rhombohedral Nb2N (diniobium nitride) (R-3m, #166), under 8 GPa pressure by DFT-PBEsol -> volume 13.0 Å³ per atom
ScInSb2S6 (R3m) by BEEF-vdW (remark: doubtful) -> mean electron mass 0.87 electron masses
monoclinic Ge3O4 (P21/c, #14), +1.5% axial strain in the [001] direction by optB88-vdW -> volume 13.9 Å³ per atom
tetragonal VCu2AuSe4 (P-42m, #111) by DFT-HSE06 -> density 5.914 g/cm³, mean distance to the nearest neighbour 2.386 Å, lattice constant a 5.723 Å, lattice constant c 5.922 Å, mean distance from the Au site to its 4 nearest neighbours 2.570 Å
orthorhombic PtAu2 (Immm, #71) by vdW-DF-cx -> density of states within about 0.2 eV of the Fermi level 0.415 states/eV per atom, mean Fermi velocity 7.652 10⁵ m/s, Drude plasma energy (mean over directions) 6.614 eV, resistivity times mean free path, ρλ (mean over directions) 9.801 10⁻¹⁶ Ω m²
Ge3Si (P3m1), -1% biaxial strain in the (0001) plane by PET-OMat-S (machine-learned potential) -> volume 22.5 Å³ per atom
tetragonal BiGa4Sb3 (I4mm, #107) by vdW-DF-cx -> density of states within about 0.2 eV of the Fermi level 0.350 states/eV per atom
rhombohedral TiYBr6 (R3, #146) by rVV10 -> computed band gap 0.00 eV